Calculations on a phosphorus substitutional on oxygen (PO) in ruthenium(VI) oxide (RuO₃) (#182) (1 in every 18 substituted) with DFT (r2SCAN) yield a substitution energy of -2.96 eV.
With r2SCAN+D3(BJ)-ATM, we obtain for a bromine substitutional on oxygen (Br(O)) (next to 3 V) in CaV₂O₅ (#11) (1 in every 20 substituted) a net spin magnetisation per cell of 1 μB and a maximum site-projected spin moment of 1.355 μB.
With DFT (PBEsol), we obtain for an ordered In₀.₆Ga₀.₄As₀.₂Sb₀.₈(100) slab (#44) (slab thickness = 4.4 Å) an E_surf of 0.42 J m-2.
With HISS, we obtain for a thin (101̄0)-oriented layer of Y₃PdAl₃Si₂ (ca. 12 Å thick, in the ordered crystal's own setting, outermost Y sites occupied by Lu) an electronic density of states near the Fermi level (within about 0.2 eV) of 0.192 states/eV per atom.